Computed values

monoclinic NbW2Se6 in Cm
functional: r²SCAN
remark: doubtful: it includes the strain energy of another functional's geometry
formation energy: -0.72 eV per atom

InAl6Sb7 in R3m
functional: PBEsol
formation energy: -0.10 eV per atom

tetragonal HfSc7As4 in I-42m
functional: r²SCAN
formation energy: -1.07 eV per atom

triclinic SrBi2HfSO5 in P1
functional: PBEsol
formation energy: -2.12 eV per atom

monoclinic W2ReS5Se in Cm
functional: rev-vdW-DF2
formation energy: -0.71 eV per atom

PtZn3 in I4/mmm
functional: PBEsol
formation energy: -0.40 eV per atom

ScGeSe3 in Cmc21
functional: r²SCAN
remark: doubtful: it includes the strain energy of another functional's geometry
formation energy: -1.02 eV per atom

monoclinic TiVNi2Si3Ge in C2/m
functional: LDA
remark: doubtful: it includes the strain energy of another functional's geometry
formation energy: -0.44 eV per atom